DFT results

## an N vacancy near the interface of Si3N4 on the polar faces of GaN, 3.3 Å into the GaN from interface 2, the N face, (000-1), of GaN against Si3N4, at a site bonded to 4 Ga
DFT-HSE06 results
remark: one site in one model; this method missed its lab check
vertical charge transition level above the GaN VBM (charge +1 → 0): 3.70 eV
relaxation energy after the vertical transition from charge +1 to 0: 0.80 eV
vertical charge transition level above the GaN VBM (charge 0 → +1): 2.10 eV
relaxation energy after the vertical transition from charge 0 to +1: 0.81 eV
offset ΔQ of the potential energy minima in the configuration coordinate diagram, +1/0: 3.8 amu^½ Å

## Ir [Fm-3m], free-standing 0.67 nm thick (111) film, 3 atomic layers, with 7.8 O atoms/nm² adsorbed in an ordered layer on the top face, 300 K, current along [1-21]
DFT-r2SCAN results
remark: not checked against measurements; magnetic here, unlike the bulk, perhaps spuriously; functionals differ widely on its moments
width-normalized ballistic conductance: 13.4 G₀/nm
G_ballistic/A: 1.55 ×10¹⁵ S/m²
ballistic conductance per area normalized to the bulk value: 0.781
electrical conductivity normalized to the bulk value for the same constant relaxation time: 0.488
relative contribution of the majority spin channel to the total ballistic conductance: 53 %
ballistic conductance ratio G/G_clean (same crystallographic direction): 0.760

## (3 NH2 + 1 NH3) per 4 top Al atoms on AlN(0001), Mo(CO)6 adsorbed, 1.00 nm² cell
r²SCAN+rVV10 results
remark: the polar slab has an unscreened field
change in the cell's dipole moment on adsorption (positive if its positive end points outward): -0.13 e Å
zero-point energy correction to the adsorption energy: 0.01 eV
ΔS_ads (harmonic, 250 °C, 1 bar): -165 J/(mol K)

## C2H2 on unpassivated NiAl(110), coverage 1.08 per nm², intact
r²SCAN+rVV10 results
deformation energy of the substrate: 0.48 eV
ΔE_def of the adsorbate: 3.30 eV
adsorbate-surface interaction energy relative to the deformed fragments: -6.18 eV
change in nonlocal dispersion energy on adsorption: -0.22 eV
change in vibrational zero-point energy (ZPE) due to adsorption: 0.08 eV
largest harmonic wavenumber of the adsorbed species: 3043 cm⁻¹

## amorphous indium gallium zinc oxide with an atomic ratio of In:Ga:Zn = 3:1:2, O atom (bonded to 1 In and 3 Zn; 2.64 Å from the defect) at interstitial H (charge -1; as H on metal; nearest metals Ga at 1.6 Å, In at 2.2 Å, Zn at 3.2 Å, Zn at 3.3 Å and Zn at 3.3 Å)
HSE06 on r²SCAN geometries results
remark: such values missed their lab check; a learned potential made the glass; usually not the lowest form at this charge
¹⁷O quadrupolar coupling constant C_Q: 2.49 MHz

## a Si dangling bond (backed by two N and one O) with added OH near the interface of Si4O5N2 on Si(001), 1.9 Å into the amorphous Si4O5N2 from interface 1
DFT-r2SCAN results
remark: one site in one model; the site was built around H, so may be tight; a lower structure may be missing; not checked against measurements
binding energy with respect to a gas-phase OH radical, positive when bound, with charge q = 0 before and after: 5.66 eV
binding energy (positive if bound) relative to a free OH radical (Fermi level at the VBM of Si): 4.97 eV
binding energy (positive if bound) relative to a free OH radical (Fermi level at mid-gap of Si): 5.35 eV
binding energy (positive if bound) relative to a free OH radical (Fermi level at the CBM of Si): 5.66 eV

## wurtzite GaN with Mg on 4.17% of the cation sites and Zr on 4.17% of the cation sites, stress-free, one quasi-random Ga44Mg2Zr2N48 cell
r²SCAN+rVV10 results
V/N_cation: 23.04 Å^3
lattice parameter ratio c/a: 1.620
mean u parameter: 0.3780

## TiAl (titanium aluminide) [P4/mmm], diffusion of interstitial hydrogen, at the highest saddle for diffusion within the (001) plane, H next to 1 Al and 2 Ti
DFT-r2SCAN results
remark: run without spin, though r2SCAN would give the crystal moments
net Bader charge of hydrogen: -0.94 e
volume of the H atom's Bader basin: 6.2 Å^3

## elementary step star-C4(ads) → CCC(ads) + C(ads) on the Si termination of NbSi2(10-12), star-C4: three bare carbon atoms around a fourth
harmonic transition-state theory on optB88-vdW//rev-vdW-DF2 results
remark: the same calculation in rev-vdW-DF2 missed its lab check on barriers; the surface itself rearranges
log10 of the forward rate coefficient in s⁻¹ at 200 °C: 4.8
log10 of the forward rate coefficient in s⁻¹ at 300 °C: 6.3
log10 of the forward rate coefficient in s⁻¹ at 400 °C: 7.4

## bare W(110), tetrakis(dimethylamido)zirconium adsorbed on a full inhibitor layer of acetic acid (bound by AcOH → C2H3O2* + ½ H2; 7.4 per nm²), less one molecule per cell,, 1.48 nm² cell, gas at 10 Pa
transition-state theory on rev-vdW-DF2//r²SCAN+rVV10 results
remark: not checked against measurements; with estimated vibrations
log10 of the equilibrium fractional coverage of the molecular (non-dissociated) precursor state at 250 °C, ignoring its reactions: -11.5

## [PtCl(OH)5]²⁻ + H⁺ + Cl⁻ ⇌ [PtCl2(OH)4]²⁻ + H2O in water
r²SCAN-D4/SMD//B3LYP-D4 with no outer waters and a literature proton hydration energy results
remark: not checked against measurements, and ωB97M-V/SMD's mean absolute error on binding constants is 8.1 log units
decadic logarithm of Keq at 25 °C: 15.5

## Σ17 (223)[1-10] symmetric tilt grain boundary in fluorite NiSi2
DFT-PBEsol results
remark: not checked against measurements; a lower structure may exist; may depend on the cell's size
work of separation: 1.92 J/m²

## CH3CHC(O)CHC(a) → CH3CC(O)CHC(a) + H(a) on the Ru(0001) facet
harmonic transition-state theory on rev-vdW-DF2 results
remark: this method missed its lab check on barriers
log10 of the forward rate coefficient in s⁻¹ at 200 °C: 6.8
log10 of the forward rate coefficient in s⁻¹ at 300 °C: 8.0
log10 of the forward rate coefficient in s⁻¹ at 400 °C: 8.8
log10 of the reverse rate constant in s⁻¹ at 300 °C, per site at unit coverages: 7.9

## otherwise clean Si(001)-(2×1) surface, reaction CH3* + H* → CH4(g) (recombinative desorption) at the two atoms of one dimer (Ge-CH3 and Ge-H), 2.36 nm² cell
transition-state theory on HSE06-D3(BJ)//r²SCAN+rVV10 results
remark: r2SCAN+rVV10 missed its lab check on barriers; a higher saddle may lie on the way; other bonds change too; the surface rearranged as it relaxed
log10 of the rate constant in s⁻¹ at 400 °C: -2.8
log10 of the rate constant in s⁻¹ at 600 °C: 1.0
log10 of the rate constant in s⁻¹ at 800 °C: 3.4
log10 of the rate constant in s⁻¹ at 1000 °C: 5.0

## decomposition of adsorbed Mo(PF3)3 to adsorbed Mo(PF3)2 and adsorbed PF3 on the Mo(110) surface
harmonic transition-state theory on r²SCAN+rVV10//rev-vdW-DF2 results
remark: the same calculation in rev-vdW-DF2 missed its lab check on barriers; the saddle is mainly another motion than the bond's breaking
log10 of the forward rate coefficient in s⁻¹ at 200 °C: 7.7
log10 of the forward rate coefficient in s⁻¹ at 300 °C: 8.6
log10 of the forward rate coefficient in s⁻¹ at 400 °C: 9.3
log10 of the reverse rate constant in s⁻¹ at 300 °C, per site at unit coverages: -0.8

## a single Co adatom on Au(111)
r²SCAN+rVV10 results
remark: this method missed its lab check on metal adatoms
Eb of the adatom relative to the free atom (negative = bound): -3.104 eV

## vacant O site near the boundary between Al2O3 and GaN(0001), 4.7 Å into the amorphous Al2O3 from interface 2, the N face, (000-1), of GaN against Al2O3, at a site bonded to 3 Al
DFT-HSE06 results
remark: one site in one model; this method missed its lab check
Fermi contact coupling of 27Al at the atom carrying the most spin, charge state +1: 325.8 MHz

## perovskite SrTiO3 with 2 La for Sr and 1 Sr vacancy in 8 formula units, lowest arrangement found, stress-free, space group P-4m2, pseudocubic axes a ≤ b ≤ c
DFT-PBEsol results
remark: the same calculation in PBEsol on the r2SCAN+rVV10 structure missed its lab check
optical dielectric constant along the a axis: 6.33
bb component of the electronic dielectric tensor: 6.33
cc component of the high-frequency dielectric tensor ε∞: 6.39

## gas-phase reaction SiMe2(NH2)2 → SiMe(NH2)2 + Me
PBE0-D3(BJ) results
bond-breaking enthalpy at 298 K: 373.6 kJ mol⁻¹
entropy of reaction, ΔS_rxn (T = 298 K, P = 1 bar): 174 J/(mol K)

## oxo-transfer reaction WOCl4 + CO → WCl4 + CO2 in the gas phase
transition-state theory with Eckart tunneling on CCSD(T)//ωB97X-D3(BJ) results
remark: the same calculation in ωB97M-V missed its lab check on rates; part of the path wasn't followed, so the barrier may be higher; needs a change of spin, so may be far slower; a far lower saddle may exist; strong spin-orbit coupling is left out; its basis overbinds saddles with such heavy atoms, so the barrier is probably too low
log₁₀ k∞ at 100 °C (singlet PES, k∞ in cm³ molec⁻¹ s⁻¹): -38.1
log₁₀ k∞ at 200 °C (singlet PES, k∞ in cm³ molec⁻¹ s⁻¹): -32.9
log₁₀ k∞ at 300 °C (singlet PES, k∞ in cm³ molec⁻¹ s⁻¹): -29.5
log₁₀ k∞ at 400 °C (singlet PES, k∞ in cm³ molec⁻¹ s⁻¹): -27.1

## bare cubic TaN(100), distorted, N atom (bonded to N and O, and to Ta of the surface) of intact adsorbed N2O, coverage 0.65 per nm²
RPBE ΔSCF on r²SCAN+rVV10 geometries results
remark: not checked against measurements; the thin slab distorts; the surface is metastable, as it has a lower form; the slab is probably too thin, so it may be 0.4 eV off; at best metastable, as a reacted form is lower
core-level N 1s binding-energy shift (relative to N bonded to N and O in gaseous N2O, after adding the adsorbate-free surface's work function): -9.55 eV

## ScCl (scandium monochloride) [R-3m]
rev-vdW-DF2 results
remark: open d shells are described poorly without a U; only collinear orders in a small cell were searched
net moment m per formula unit: 0.73 μB
largest atomic magnetic moment: 0.68 μB

## a-InGaZnO4 obtained at a quenching rate of 3 K ps⁻¹, O atom (bonded to 2 Ga and 1 Zn; 3.57 Å from the defect) at interstitial H (charge +1; as a hydroxyl; nearest metals Zn at 2.4 Å, Zn at 2.5 Å, In at 2.6 Å, Ga at 2.9 Å and In at 3.0 Å)
HSE06 on r²SCAN geometries results
remark: such values missed their lab check; a learned potential made the glass; includes a lasting rearrangement of the glass
¹⁷O quadrupolar coupling constant C_Q: 4.44 MHz

## reaction [Ce(HSO4)(H2O)7]²⁺ ⇌ [Ce(SO4)(H2O)7]⁺ + H⁺ in aqueous solution, ligand, in any protonation state: sulfate
ωB97M-V/SMD//B3LYP-D4 with 12 explicit outer waters results
remark: this method missed its lab check; the method's mean absolute error on like measurements is 1.6 log units
acid dissociation constant (pKa) at 25 °C: -1.8
standard reaction Gibbs energy at 25 °C: -10.4 kJ mol⁻¹

## amorphous indium gallium zinc oxide with an atomic ratio of In:Ga:Zn = 1:1:4, H atom (neighbours Ga at 1.69 Å (which has 3 O), Zn at 1.75 Å (3 O); nearest O at 2.77 and 2.88 Å) at an O vacancy holding two H (charge +2; as one H on metal and a hydroxyl; the missing O was bonded to 1 Ga and 2 Zn; nearest metals Ga at 1.8 Å, Zn at 1.9 Å, Zn at 2.9 Å, Ga at 3.3 Å and Zn at 3.4 Å)
DFT-r2SCAN results
remark: such values missed their lab check, which had only other elements; a learned potential made the glass
quadrupolar coupling C_Q(²H): 0.060 MHz
asymmetry parameter η of the electric field gradient tensor: 0.38

## HfZrO4 [Pc], Ta on Hf's site, an ordered alloy, in its lowest form at each charge
DFT-r2SCAN results
remark: the supercell may bias an open shell's anisotropy; not checked against measurements
formation energy sensitivity to equibiaxial tensile strain in the (001) plane for the defect with charge 0, ∂E_form/∂ε: 38 meV/%
strain derivative of the defect formation energy under uniaxial tension along [100], charge state 0: 17 meV/%

## bare TiN(100), surface Ti atom (bonded to 5 N, and to S of the adsorbate; 0.1 Å below the adsorbate-free surface's top heavy atom) beside intact adsorbed HexSH, coverage 0.86 per nm²
r²SCAN ΔSCF on r²SCAN+rVV10 geometries results
remark: its lab check passed, but had no case like this
titanium 2p3/2 core-electron binding energy shift (ΔCEBE) from the same level in the substrate: 0.08 eV
initial-state contribution to the Ti 2p3/2 core-level shift relative to the substrate peak: 0.15 eV
final-state relaxation term in BE(Ti 2p3/2) − BE(substrate Ti 2p3/2): -0.07 eV

## Si3Ge (P-4m2) with Sb on 12.5% of the Ge sites (1.5×10²¹ cm⁻³), ordered alloy, periodic array of neutral dopants, at the undoped r2SCAN lattice, no spin-orbit coupling
DFT-r2SCAN results
remark: not checked against measurements
relative band velocity at EF (doped/undoped, with the dopant-array band-folding correction): 1.01
Fermi-surface spectral weight of the unfolded band: 98 %
Sb character of the band at the Fermi surface: 9.2 %
band weight on replaced host atom (undoped, at FS): 4.4 %

## gas-phase reaction CoCp2 + H2 → CoCpH + CpH
PBE0-D3(BJ) results
remark: a ground state's spin is unsure
absolute value of the TS imaginary frequency: 1100 cm⁻¹
breaking H-H bond length in the transition state: 1.238 Å
internuclear distance of the partially broken Co-C bond in the activated complex: 2.543 Å
forming C-H bond length in the transition state: 1.387 Å
forming Co-H bond length in the transition state: 1.500 Å

## reactant-side complex along the gas-phase abstraction path from PtCl2(CO)2 + SiH3 to PtCl(CO)2 + SiH3Cl, doublet
ωB97X-D3(BJ) results
d(Pt–Cl) for the bond broken by the reaction: 2.30 Å
Mayer bond order of the Pt–Cl bond broken in the reaction: 0.77
r_Si–Cl (bond formed during the reaction): 3.05 Å
Si-Cl Mayer bond order (bond formed by the reaction): 0.12

## amorphous indium gallium zinc oxide with an atomic ratio of In:Ga:Zn = 2:1:1, In atom (bonded to 5 O; 3.34 Å from the defect) at interstitial H (charge +1; as a hydroxyl; nearest metals Zn at 2.4 Å, Ga at 2.5 Å, In at 2.6 Å, In at 2.7 Å and In at 2.7 Å)
DFT-r2SCAN results
remark: such values missed their lab check, which had only other elements; a learned potential made the glass
C_Q (e²qQ/h) of ¹¹⁵In: 197 MHz
asymmetry parameter η of the electric field gradient tensor: 0.52

## amorphous In-Ga-Zn oxide (In:Ga:Zn = 2:2:1), O atom (bonded to 1 In, 1 Ga and 1 Zn; 3.87 Å from the defect) at interstitial H (charge +1; as a hydroxyl; nearest metals Zn at 2.4 Å, Zn at 2.4 Å, In at 2.7 Å, In at 3.4 Å and Ga at 3.5 Å)
LAK on r²SCAN geometries results
remark: such values missed their lab check; a learned potential made the glass
¹⁷O quadrupolar coupling constant C_Q: 5.34 MHz